Computed values

GGA-PBEsol predicts that gamma-CuBr (space group F-43m) (+2% biaxial strain in the (001) plane) has an energy relative to the unstrained structure of 1.821 meV/atom and an average in-plane stress (tensile positive) of 0.690 GPa.